{"compound": "α-AlF3(01-12) with one added AlF3 unit", "system": "reaction Al* + 3 F* + 3 CH4(g) → Al(CH3)3(g) + 3 HF(g) at the added Al atom (originally bonded to 5 F), 1.92 nm² cell", "method": "HSE06-D3(BJ)//r2SCAN+rVV10", "remark": "r2SCAN+rVV10 missed its lab check on which materials etch", "overall energy of reaction per atom etched [eV]": 8.77}
{"compound": "elementary step RuH(PF3)3* + * → Ru(PF3)3* + H* on Ru(0001)", "method": "r2SCAN+rVV10//rev-vdW-DF2", "remark": "the same calculation in rev-vdW-DF2 missed its lab check", "transition-state energy relative to the adsorbed reactant [eV]": 0.12}
{"compound": "layer of atomic H on the Si-terminated CoSi2(111) surface", "system": "10.1 × 10¹⁴ H atoms/cm²", "method": "RPBE on rescaled rev-vdW-DF2 geometries", "remark": "the same calculation in rev-vdW-DF2 missed its lab check on pure metals; the thin clean slab is slightly more stable with its upper planes slid", "mean adsorption energy per H atom (H taken from gaseous ½ H2, negative if exothermic) [eV]": -0.17}
{"compound": "freestanding (101)-oriented HfO2 thin film 8 cation layers thick, cut from the ferroelectric orthorhombic Pca2_1 phase", "system": "in-plane lattice biaxially strained by +3%, c is the polar axis, negative face decorated with H⁺ and positive face with OH⁻, each at 1 per 39 Å²", "method": "r2SCAN+rVV10", "remark": "not checked against measurements", "surface energy per unit area (mean of both faces, relative to the equally strained crystal and free H2O at 0 K) [J/m²]": 1.5, "energy relative to the bulk monoclinic (P21/c) phase without strain and free H2O at 0 K [meV per cation]": 576.2, "ΔE_bulk of the parent crystal at the same strain vs. the strain-free m-phase (P21/c) [meV per cation]": 114.6, "ΔE per surface charge pair added by H2O uptake, vs. the bare slab (negative if favorable) [eV]": -2.904}
{"compound": "Pmmn Cu3Al(100) under a thin melt-quenched SiO2 layer", "system": "layer of 39 atoms per nm², mean of 2 samples, 92 Å² surface cell, with the a axis shorter than b", "method": "DFT-r2SCAN", "remark": "not checked against measurements; a learned potential made the layer", "k∥-conserving fraction of electron reflection": 0.54, "fraction of electrons undergoing interband reflection": 0.44}
{"compound": "the gas-phase protolysis CoCp2 + CH3OH → Co(CH3O)Cp + CpH", "method": "r2SCAN-D4//ωB97X-D3(BJ)", "remark": "the same calculation in ωB97M-V missed its lab check on activation energies; the saddle lies below the separated products", "enthalpy of activation at 298 K (doublet pathway, from separated reactants) [kJ/mol]": 78.3}
{"compound": "the gas-phase protolysis Al(CH3)3 + H2O2 → Al(CH3)2(OOH) + CH4", "method": "CCSD(T)//ωB97X-D3(BJ)", "ΔH of reaction at 298 K [kJ/mol]": -162.7}
{"compound": "gas-phase dissociative ionization e⁻ + RuMeCl3 → RuMeCl2 + Cl⁺ + 2 e⁻", "method": "CCSD(T)//ωB97X-D3(BJ)", "remark": "not checked against measurements; some of this molecule's thresholds have a large triples correction; a ground state's spin is unsure", "0 K thermochemical threshold energy [eV]": 15.39}
{"compound": "the product complex of the gas-phase reaction MoOF4 + Si(NH2)4 → MoO(NH2)F3 + SiF(NH2)3", "system": "singlet; second reactant: a molecular model of an amino group; surface modeled: silicon nitride", "method": "ωB97X-D3(BJ)", "distance between the Si and F atoms that become bonded in the reaction [angstrom]": 1.62, "Si-F Mayer bond order (bond formed by the reaction)": 1.04}
{"compound": "gaseous WCpH", "system": "name: (cyclopentadienyl)hydridotungsten", "method": "B2GP-PLYP-D3(BJ)//ωB97X-D3(BJ)", "remark": "not checked against measurements", "vertical IE [eV]": 6.53, "adiabatic IE [eV]": 6.35, "EA_adiab [eV]": 0.91, "anion vertical detachment energy [eV]": 0.89}
{"compound": "F-doped rutile TiO2 with 4 F replacing O and 1 Ti vacancy per 16 formula units", "system": "lowest-energy configuration found, relaxed to zero stress, space group P1, ideal rutile axes with a ≤ b, single domain at 0 K and constant strain", "method": "r2SCAN+rVV10 with PBEsol's Born charges and ε∞", "remark": "this method missed its lab check; the cell is polar, so this may be a frozen ferroelectric's response; undoped rutile TiO2 comes out much too soft", "ε_r along c between E = −1 and +1 MV/cm": 173, "field-induced polarization at 1 MV/cm along c (stiffer field polarity) [μC cm⁻²]": 14.66, "stored energy density at 1 MV/cm along c (stiffer field polarity) [J/cm³]": 6.51, "induced polarization at 1 MV/cm in the softer direction along the c axis [μC cm⁻²]": 15.79, "energy stored per unit volume at 1 MV/cm with the field along c in the more easily polarised sense [J/cm³]": 6.92}
{"compound": "shorted metal-ferroelectric-metal structure of Pca2_1 Hf0.5Zr0.5O2(111) with Ru(0001) as top and bottom electrodes", "system": "6 cation planes thick, ordered alloy, hcp Ru strained to fit the film, abrupt single-domain model, polarization counted from cubic fluorite, with Nb in place of all the outermost cations and 1/2 O added for each outermost cation at its top interface, polarized toward the top interface, at the interface that the polarization points away from", "method": "r2SCAN+rVV10", "remark": "not checked against measurements; the film became distorted at an interface", "surface density of contacts between the film's Hf and the electrode's Ru [per nm²]": 15.5, "shortest distance from a film hafnium atom to an electrode ruthenium atom [angstrom]": 3.00, "avg. contact length, film Hf to electrode Ru [angstrom]": 3.43}